Computed values

The band of the rock of CH3 bonded to N (mixed with the antisymmetric deformation of CH3 bonded to N; the highest in wavenumber of 3 such; 2 modes per cell) at the reacting site after the step O-H* + HfCp(NMe2)3 → O-Hf(C5H5)(NMe2)2* + HNMe2 on (101) surface of α-cristobalite SiO<sub>2</sub> with 4.9 Q³ silanols/nm² (1.6 nm² cell) was studied in r²SCAN+rVV10 (remark: not checked against measurements; the product may have lower forms), where its IR intensity per cell from the dynamic dipole normal to the surface equals 2.1 km/mol.
Within DFT (r2SCAN), a silicon dangling bond back-bonded to three oxygen atoms near the interface of SiO<sub>2</sub> with Si<sub>0.75</sub>Ge<sub>0.25</sub>(110) coherently strained to Si (4.3 Å into the amorphous SiO2 from interface 2, total charge 0, reaction: Si• + H2 → Si-H + H) (remark: one path at one site in one model; the reactants have a lower arrangement; the same calculation in HSE06 missed its lab check) is found to have an E<sub>IS</sub> relative to neutral DB + H<sub>2</sub>(g) of 0.31 eV.
Within TASK on r²SCAN geometries, the monoclinic β polymorph of Ga<sub>2</sub>O<sub>3</sub> (C2/m) with Ga-site W doping (site fraction 4.17%, dopant density 1.6×10²¹/cm³) (periodic array of neutral dopants, site beside 6 O, at the undoped r2SCAN lattice, site symmetry m, no spin-orbit coupling) (remark: not checked against measurements) is found to have a calculated mean energy of the lowest majority-spin W d level in the gap (above the valence band edge) of 3.44 eV, a calculated bottom of the lowest majority-spin W d level in the gap (above the valence band edge) of 3.39 eV, a calculated top of the lowest majority-spin W d level in the gap (above the valence band edge) of 3.47 eV, a filling of the lowest majority-spin W d level in the gap of 100 % and a share on W of the lowest majority-spin W d level in the gap of 81 %.
A Zn atom (bonded to 4 O and 1 H; to 4 O without the defect; 2.02 Å from the defect) at interstitial H (charge -1; as H on metal; nearest metals Ga at 1.6 Å, Zn at 2.0 Å, Ga at 2.6 Å, Zn at 3.1 Å and In at 3.2 Å) in a-InGaZnO<sub>4</sub> (low density, 5.53 g/cc) was studied in DFT (r2SCAN) (remark: not checked against measurements; a learned potential made the glass; usually not the lowest form at this charge; without the cell's charged background, about 0.2 eV higher per unit of positive charge; with the core hole its sign may differ), where its initial-state contribution to the Zn 1s binding energy shift from the average over Zn atoms in the defect-free film equals 0.10 eV and its initial-state contribution to the Zn 1s binding energy shift, referenced to the same atom with no defect present equals -0.04 eV.
CoOCp adsorbed on Co(0001) was studied in rev-vdW-DF2, where its Bader charge on the adsorbate (net) equals -0.57 e, its work-function difference between the surface with and without the adsorbate, one adsorbate per 0.85 nm² equals -1.00 eV and its largest harmonic frequency of the adsorbed species equals 3148 cm^-1.
Within r²SCAN+rVV10, the reaction Al(C2H5)3* → Al vacancy + Al(C2H5)3(g) at a top Al atom (originally bonded to 5 F) on α-AlF<sub>3</sub>(01-12) at the pentacoordinated surface site (1.92 nm² cell) (remark: not checked against measurements; a state may be metastable) is found to have a desorption energy of the volatile etch product of 2.57 eV.
the H-loss step CH<sub>3</sub>CNCH<sub>3</sub>* → CH<sub>3</sub>NCCH<sub>2</sub>* + H* on the ScSi(010) slab (Sc/Si-terminated, bulk cell edges c < a < b) was studied in harmonic transition-state theory on RPBE//rev-vdW-DF2, where its log₁₀(k_−1/s⁻¹), reverse step, per site with θ = 1 for each reacting adsorbate, T = 300 °C equals 3.4.
Within r²SCAN + SOC + Boltzmann transport with a constant mean free path, hexagonal InPtLu in P-62m (r2SCAN structure) (remark: the same calculation in r2SCAN missed its lab check; so anisotropic that a polycrystal's value can lie far from the mean) is found to have a low-field Hall coefficient R<sub>0</sub> for H ∥ a at T = 295 K of 1.83 ×10⁻¹⁰ m³/C, a low-field ordinary R<sub>H</sub> (295 K, H ∥ c) of 5.66 ×10⁻¹⁰ m³/C and a directional mean of the ordinary Hall coefficient for ω<sub>cτ</sub> ≪ 1 at 295 K (R<sub>H</sub> < 0 for electrons) of 3.11 ×10⁻¹⁰ m³/C.
the elementary step SiBrN(CH<sub>3</sub>)<sub>2</sub>* → N(CH<sub>3</sub>)<sub>2</sub>* + SiBr* over the Si termination of hexagonal MoSi<sub>2</sub>(10-11) was studied in optB88-vdW//rev-vdW-DF2 (remark: not checked against measurements), where its ΔE of reaction with adsorbates at infinite separation equals 0.00 eV.
Within harmonic transition-state theory on optB88-vdW//rev-vdW-DF2, the surface dissociation step CHNH<sub>2</sub>* + * → CNH<sub>2</sub>* + H* on Hf/N-terminated HfN(100) (remark: the same calculation in rev-vdW-DF2 missed its lab check on barriers; the program warned about an electronic state) is found to have a decadic logarithm of the forward rate coefficient in s⁻¹ at 200 °C of 0.6, a decadic logarithm of the forward rate coefficient in s⁻¹ at 300 °C of 2.7, a decadic logarithm of the forward rate coefficient in s⁻¹ at 400 °C of 4.2 and a log₁₀(k_−1/s⁻¹), reverse step, per site with θ = 1 for each reacting adsorbate, T = 300 °C of 5.2.
Within DFT-PBEsol, the band of the rock of CH3 bonded to Si (mixed with the wag of SiH2 bonded to C and Ge; 2 modes per cell) at the reacting site after the step SiH3CH3(g) → SiH2CH3* + H* (at the two atoms of one dimer (bare Si and bare Ge)) on clean Si(001)-(2×1) surface (2.4 nm² cell) (remark: not checked against measurements; the product may have lower forms; rough, from few k-points) is found to have an infrared band strength per cell, summed over the two in-plane axes of 250 km/mol.
orthorhombic diruthenium phosphide (Ru<sub>2</sub>P) in Pnma (r2SCAN structure, axes b < a < c) was studied in DFT-PBEsol, where its ballistic conductance per unit area across the (001) plane equals 0.362 ×10¹⁵ S/m², its ballistic conductance per unit area across the (100) plane equals 0.427 ×10¹⁵ S/m², its ballistic conductance per unit area across the (010) plane equals 0.382 ×10¹⁵ S/m², its ballistic conductance per unit area across the (110) plane equals 0.397 ×10¹⁵ S/m², its ballistic conductance per unit area across the (101) plane equals 0.396 ×10¹⁵ S/m² and its ballistic conductance per unit area across the (011) plane equals 0.375 ×10¹⁵ S/m².